Calculations on the (310) surface of Mg2CdZn2Se5 (space group Cmc21) with r2SCAN+rVV10 yield a γ_surf of 0.52 J/m2.
With r2SCAN meta-GGA, we obtain for the (010) surface of PbB4O7 (space group Pmn21) a γ_surf of 0.79 J/m2.
With r2SCAN+rVV10, we obtain for KSrN4 (110) (space group C2/m, no. 12) a γ_surf of 0.63 J/m2.
With r2SCAN meta-GGA, we obtain for AgPN2 (301) (space group I-42d, no. 122) (remark: may be polar) a γ_surf of 1.71 J/m2.
Calculations on the (11-21) surface of Sc3Cu2Ga (space group P-3m1) with r2SCAN meta-GGA yield a γ_surf of 1.55 J/m2.
With r2SCAN meta-GGA, we obtain for the (110) surface of wurtzite-stannite Cu2HgGeS4 (space group Pmn21) a γ_surf of 0.26 J/m2.
Calculations on PbSc2Te4 (001) (space group I4_1/amd, no. 141) with r2SCAN+rVV10 (remark: perhaps lowered by a distortion) yield a γ_surf of 0.53 J/m2.
With r2SCAN meta-GGA, we obtain for the (102) surface of Sr2Cu2ZnO2S2 (space group I4/mmm) a γ_surf of 0.80 J/m2.